Compound & Space group & Theory & Remark & Result \\
\hline
Sn₃RhLa & I4mm & DFT (PBEsol) & - & second-order elastic constant C33 130.8 GPa; second-order elastic constant C44 20.11 GPa; unscreened plasma energy averaged over polarisation directions 3.423 eV; intraband plasma energy for polarisation parallel to the basal plane 3.401 eV; intraband plasma energy for polarisation parallel to the c axis 3.468 eV; directionally averaged resistivity–mean free path product 23.73 10⁻¹⁶ Ω m² \\
Ti4O2PSe & P-6m2 & DFT (PBEsol) & - & second-order elastic constant C33 296.7 GPa; second-order elastic constant C44 108.9 GPa; Poisson's ratio (Hill) 0.298; longitudinal sound velocity vl (polycrystalline) 7.157 km s⁻¹; transverse sound velocity vt of the polycrystalline aggregate 3.839 km s⁻¹; Debye temperature (elastic) 551.0 K \\
Au₄Rh₄Pt & I4/mmm & DFT (PBEsol) & - & second-order elastic constant C33 283.8 GPa; second-order elastic constant C44 83.15 GPa; ω_max(Γ) of the simulation cell 190.9 cm^-1; largest on-site spin moment 0.526 μ_B; Pt₅Au₄–Rh₅Au₄ mixing energy (I4/mmm endmembers as reference) 2.332 meV/atom; Poisson's ratio (Hill) 0.364 \\
LaSi₂NbO₈ & I4̄m2 & DFT (PBEsol) & - & second-order elastic constant C33 434.2 GPa; second-order elastic constant C44 54.87 GPa; Poisson's ratio (Hill) 0.337; longitudinal sound velocity vl (polycrystalline) 7.517 km s⁻¹; transverse sound velocity vt of the polycrystalline aggregate 3.724 km s⁻¹; Debye temperature (elastic) 546.8 K \\
AgNaBeSiSe₄ & I4̄ & DFT (PBEsol) & - & second-order elastic constant C33 45.06 GPa; second-order elastic constant C44 18.92 GPa; ω_max(Γ) of the simulation cell 501.3 cm^-1; Poisson's ratio (Hill) 0.381; longitudinal sound velocity vl (polycrystalline) 3.825 km s⁻¹; transverse sound velocity vt of the polycrystalline aggregate 1.677 km s⁻¹ \\
Sc3Zn2Al & P-3m1 & DFT (PBEsol) & - & second-order elastic constant C33 194.8 GPa; second-order elastic constant C44 43.24 GPa; Poisson's ratio (Hill) 0.256; longitudinal sound velocity vl (polycrystalline) 5.756 km s⁻¹; transverse sound velocity vt of the polycrystalline aggregate 3.297 km s⁻¹; Debye temperature (elastic) 413.9 K \\
Zr2S3Se & P3m1 & GFN1-xTB (tight binding) & doubtful: it relaxed to a cell whose proportions differ from the given one's by over 8% & second-order elastic constant C33 70.68 GPa; second-order elastic constant C44 8.12 GPa; Poisson's ratio (Hill) 0.342 \\
NbSi₅Mo₂Ru₄ & I4/mmm & DFT (PBEsol) & - & second-order elastic constant C33 400.9 GPa; second-order elastic constant C44 87.84 GPa; Poisson's ratio (Hill) 0.344; longitudinal sound velocity vl (polycrystalline) 6.628 km s⁻¹; transverse sound velocity vt of the polycrystalline aggregate 3.232 km s⁻¹; Debye temperature (elastic) 456.2 K \\
Al₂Cu₂ScCa & P3̄m1 & DFT (PBEsol) & - & second-order elastic constant C33 95.45 GPa; second-order elastic constant C44 32.39 GPa; unscreened plasma energy averaged over polarisation directions 4.350 eV; intraband plasma energy for polarisation parallel to the basal plane 4.552 eV; intraband plasma energy for polarisation parallel to the c axis 3.916 eV; directionally averaged resistivity–mean free path product 15.02 10⁻¹⁶ Ω m² \\
AgAuBaGe₂ & I4̄m2 & DFT (PBEsol) & - & second-order elastic constant C33 112.5 GPa; second-order elastic constant C44 41.36 GPa; unscreened plasma energy averaged over polarisation directions 5.218 eV; intraband plasma energy for polarisation parallel to the basal plane 4.703 eV; intraband plasma energy for polarisation parallel to the c axis 6.119 eV; directionally averaged resistivity–mean free path product 15.08 10⁻¹⁶ Ω m² \\
ZnHf₄P & I422 & DFT (PBEsol) & - & second-order elastic constant C33 232.1 GPa; second-order elastic constant C44 97.56 GPa; unscreened plasma energy averaged over polarisation directions 3.346 eV; intraband plasma energy for polarisation parallel to the basal plane 3.072 eV; intraband plasma energy for polarisation parallel to the c axis 3.837 eV; directionally averaged resistivity–mean free path product 13.65 10⁻¹⁶ Ω m² \\
PdNiTi₂La & I4mm & DFT (PBEsol) & - & second-order elastic constant C33 129.0 GPa; second-order elastic constant C44 28.75 GPa; Poisson's ratio (Hill) 0.358; longitudinal sound velocity vl (polycrystalline) 4.655 km s⁻¹; transverse sound velocity vt of the polycrystalline aggregate 2.190 km s⁻¹; Debye temperature (elastic) 275.7 K \\
CaRhSn5 & P4/mmm & DFT (PBEsol) & - & second-order elastic constant C33 94.31 GPa; second-order elastic constant C44 22.70 GPa; Poisson's ratio (Hill) 0.336; longitudinal sound velocity vl (polycrystalline) 3.715 km s⁻¹; transverse sound velocity vt of the polycrystalline aggregate 1.847 km s⁻¹; Debye temperature (elastic) 214.9 K \\
InRaO₆I & P312 & DFT-LDA & - & second-order elastic constant C33 100.9 GPa; second-order elastic constant C44 37.33 GPa; Poisson's ratio (Hill) 0.330; longitudinal sound velocity vl (polycrystalline) 4.601 km s⁻¹; transverse sound velocity vt of the polycrystalline aggregate 2.317 km s⁻¹; Debye temperature (elastic) 305.8 K \\
Rh₂SrB₂N & I4/mmm & HSEsol & - & second-order elastic constant C33 373.1 GPa; second-order elastic constant C44 79.52 GPa; Poisson's ratio (Hill) 0.331; longitudinal sound velocity vl (polycrystalline) 6.365 km s⁻¹; transverse sound velocity vt of the polycrystalline aggregate 3.196 km s⁻¹; Debye temperature (elastic) 464.2 K \\
CuCsC₂ & P4/mmm & SG4 & - & second-order elastic constant C33 280.5 GPa; second-order elastic constant C44 0.89 GPa; Poisson's ratio (Hill) 0.305 \\
Ge₉Si & I4̄ & DFT-LDA & - & second-order elastic constant C33 131.9 GPa; second-order elastic constant C44 68.28 GPa; Poisson's ratio (Hill) 0.201; Vickers hardness HV from an empirical formula 8.514 GPa; longitudinal sound velocity vl (polycrystalline) 5.357 km s⁻¹; transverse sound velocity vt of the polycrystalline aggregate 3.279 km s⁻¹ \\
GaV₄SiC₂ & P6̄m2 & DFT (PBEsol) & - & second-order elastic constant C33 341.8 GPa; second-order elastic constant C44 176.2 GPa; Poisson's ratio (Hill) 0.231; longitudinal sound velocity vl (polycrystalline) 8.023 km s⁻¹; transverse sound velocity vt of the polycrystalline aggregate 4.746 km s⁻¹; Debye temperature (elastic) 697.5 K \\
Mo₂Nb₂TiN₅ & P3m1 & DFT (PBEsol) & - & second-order elastic constant C33 747.4 GPa; second-order elastic constant C44 192.1 GPa; Poisson's ratio (Hill) 0.243; longitudinal sound velocity vl (polycrystalline) 8.734 km s⁻¹; transverse sound velocity vt of the polycrystalline aggregate 5.090 km s⁻¹; Debye temperature (elastic) 777.2 K \\
GaIn₄AsSb₄ & R3m & DFT (PBEsol) & - & second-order elastic constant C33 87.43 GPa; second-order elastic constant C44 20.27 GPa; Poisson's ratio (Hill) 0.292; Vickers hardness HV from an empirical formula 3.364 GPa; longitudinal sound velocity vl (polycrystalline) 3.666 km s⁻¹; transverse sound velocity vt of the polycrystalline aggregate 1.987 km s⁻¹ \\
Pd₂CaPSb & I4mm & DFT (PBEsol) & - & second-order elastic constant C33 147.3 GPa; second-order elastic constant C44 32.92 GPa; unscreened plasma energy averaged over polarisation directions 4.788 eV; intraband plasma energy for polarisation parallel to the basal plane 4.358 eV; intraband plasma energy for polarisation parallel to the c axis 5.549 eV; directionally averaged resistivity–mean free path product 15.03 10⁻¹⁶ Ω m² \\
Cu₃Ag₂Pt & P6̄m2 & DFT (PBEsol) & - & second-order elastic constant C33 255.4 GPa; second-order elastic constant C44 40.97 GPa; Poisson's ratio (Hill) 0.348; longitudinal sound velocity vl (polycrystalline) 4.434 km s⁻¹; transverse sound velocity vt of the polycrystalline aggregate 2.141 km s⁻¹; Debye temperature (elastic) 297.9 K \\
WTiRh6 & P-6m2 & DFT (PBEsol) & - & second-order elastic constant C33 556.1 GPa; second-order elastic constant C44 128.0 GPa; Poisson's ratio (Hill) 0.278; longitudinal sound velocity vl (polycrystalline) 6.214 km s⁻¹; transverse sound velocity vt of the polycrystalline aggregate 3.449 km s⁻¹; Debye temperature (elastic) 477.0 K \\
SnAsS₃ & R3̄ & optB88-vdW & - & second-order elastic constant C33 28.04 GPa; second-order elastic constant C44 11.81 GPa; ω_max(Γ) of the simulation cell 359.7 cm^-1; Poisson's ratio (Hill) 0.365 \\